First-principles data

Calculations on SnCa2Ge (Amm2) with DFT-PBE yield a theoretical energy gap of 0.00 eV.
With rev-vdW-DF2, we obtain for the neutral point defect V_Pb in CdPbBr4 (P2/m) (24 atoms per supercell) (remark: doubtful: the moment doesn't fit the electron count, so bands are partly filled on this k-mesh) a net μ_spin per cell of 0.644 μ_B and a largest local spin magnetic moment μ_spin of 0.045 μ_B.
Calculations on In4AsN3 (P-43m) with PET-MAD-S 1.6 (machine-learned potential) yield an arithmetic mean of the Voigt and Reuss shear moduli of 41.41 GPa, a Young's modulus E in the Hill approximation of 109.9 GPa, a second-order elastic constant C11 of 140.3 GPa, a second-order elastic constant C12 of 88.19 GPa, a second-order elastic constant C44 of 56.49 GPa and a Poisson's ratio (Voigt–Reuss–Hill average) of 0.327.
Calculations on SrBaSi12 (Amm2) with LAK yield a density of electronic states g(E) within roughly 0.4 eV on either side of the Fermi level of 0.229 states/eV per atom.
With HSE06@PBE, we obtain for a (010) film of HfZrO4 (about 10 Å thick (on the ordered crystal's own axes), with S for the outermost O) a theoretical smallest valence-to-conduction band gap at the same k-point of 3.828 eV.
With DFT (LDA), we obtain for the neutral point defect V_Li in NiPtMg4Li2 (R-3m) (32 atoms per supercell) a density of electronic states g(E) within roughly 0.4 eV on either side of the Fermi level of 0.415 states/eV per atom.
Calculations on the (100) surface of Ga3PBi2 (Imm2) (4.2 Å film) with DFT-PBEsol yield an electron affinity (EA) of 3.72 eV.
Calculations on niobium nitride (I41md) with DFT-PBE yield an a-axis lattice constant of 2.910 Å, a unit cell dimension c of 10.33 Å, a ρ of 8.116 g cm⁻³, a mean NN distance of 2.224 Å and a min. internuclear distance of 2.224 Å. In the lab, NbN (δ, cubic, B1 (rock-salt), Fm-3m) shows a density of 8.2 g/cm³ (directly measured density).
Calculations on the point defect B_N (site 3 of 4) in Zr8CN7 (C2/m) (7.14% B doping) with r2SCAN+rVV10 yield a density of electronic states g(E) within roughly 0.4 eV on either side of the Fermi level of 0.293 states/eV per atom.
Calculations on Al2RhRu (P4/mmm) with DFT-PBEsol yield a second-order elastic constant C44 of 126.2 GPa and a Poisson's ratio (Voigt–Reuss–Hill average) of 0.265.
Calculations on the neutral point defect As_i in Al4GaP3As2 (Cm) (30 atoms per supercell) with DFT-PBE (remark: doubtful: the moment doesn't fit the electron count, so bands are partly filled on this k-mesh) yield a net μ_spin per cell of 0.666 μ_B and a largest local spin magnetic moment μ_spin of 0.115 μ_B.
Calculations on the (10-10) surface of lonsdaleite (C) (P63/mmc) (8.7 Å film, hydrogen-capped) with PET-OMat-S (machine-learned potential) yield a surface energy γ relative to the bulk crystal and gas-phase H2 of -0.866 J/m^2.
Calculations on BiMnSbTe4 (R3m) with DFT-r2SCAN yield a magnetic moment per atom of 0.71 Bohr magnetons per atom.
Calculations on MgZnCdO3 (Cm) with DFT-PBE (remark: doubtful: it includes the strain energy of another functional's geometry) yield an enthalpy of mixing ΔH_mix from the Cm end members MgZn2O3 and MgCd2O3 of 6.527 meV per atom.
With LAK, we obtain for Hf3CN2 (P21/m) a density of electronic states g(E) within roughly 0.4 eV on either side of the Fermi level of 0.240 states/eV per atom.
Calculations on AgAl3 (C2/m) with DFT-PBEsol yield a volume of 16.2 Å³/atom.
Calculations on the neutral point defect Li_i in AgLi4F5 (C2/m) (30 atoms per supercell) with DFT-r2SCAN yield a theoretical width of the largest electronic gap close to E_F of 2.859 eV and a theoretical E_gap (HOMO-LUMO) of 0.000 eV.
With DFT-PBEsol, we obtain for AlInCu2O4 (P-3m1) a lowest zone-center optical phonon frequency (negative if imaginary) of 50.43 1/cm and an average high-frequency dielectric constant of 5.546.
With DFT (LDA), we obtain for the (100) surface of VCoCu (I4mm) (4.5 Å film) a workfunction of 4.13 eV.
Calculations on Al3TiNiCoRh2 (Amm2) with PET-OMat-S (machine-learned potential) yield a formation energy per atom of -0.78 eV per atom.
Calculations on a (11-20)-oriented TiBeB surface (P-6m2) (film 8.2 angstroms in thickness) with DFT-PBE yield a workfunction of 4.28 eV.
With PET-OMAD-S (machine-learned potential), we obtain for PtIrSi2 (Pmc21) a volume of 14.5 Å³/atom.
Calculations on NiPdV (Imm2) with DFT-PBE yield an a-axis lattice constant of 2.690 Å, a b-axis lattice constant of 3.597 Å, a unit cell dimension c of 8.083 Å, a ρ of 9.175 g cm⁻³, a mean NN distance of 2.577 Å and a min. internuclear distance of 2.554 Å.
With MACE-MPA-0 (machine-learned potential), we obtain for a (11-20)-oriented ZnMgO2 surface (R3m) (film 6.4 angstroms in thickness) a surface energy of 1.14 J/m^2.
Calculations on the neutral point defect Al_As in Al2PAs (R3m) (+1.2% biaxial strain in the (0001) plane (cubic {111}), 28-atom supercell) with DFT-PBEsol yield an average outward displacement of the defect's nearest neighbors of 0.100 Å and a largest atomic shift in the host crystal of 0.124 Å.
Calculations on TiHf2CN2 (P3m1) with PET-OMat-S (machine-learned potential) yield a formation energy per atom of -1.52 eV per atom.
With DFT-PBEsol, we obtain for the point defect P_Se in Mg2SSe (P-4m2) (on 1 of 8 sublattice sites) an energy of substitution of 3.07 eV.
With SCAN, we obtain for palladium (remark: doubtful) a density of electronic states g(E) within roughly 0.4 eV on either side of the Fermi level of 1.569 states/eV per atom.
Calculations on a (110)-oriented PtCo2Fe3 surface (P4/mmm) (film 7.8 angstroms in thickness) with DFT (LDA) (remark: doubtful: it includes the strain energy of another functional's geometry) yield a surface energy of 3.08 J/m^2.
Calculations on a (010)-oriented PdHfSi surface (Pnma) (film 5.8 angstroms in thickness) with SevenNet-l3i5 (machine-learned potential) yield a surface energy of 1.87 J/m^2.
With DFT-r2SCAN, we obtain for Ti3HfCa2Ba2O12 (P-4) (remark: doubtful: it includes the strain energy of another functional's geometry) a formation energy per atom of -3.44 eV per atom.
With rSCAN, we obtain for AlGa2P3 (P3m1) a theoretical width of the largest electronic gap close to E_F of 1.942 eV and a theoretical E_gap (HOMO-LUMO) of 1.942 eV.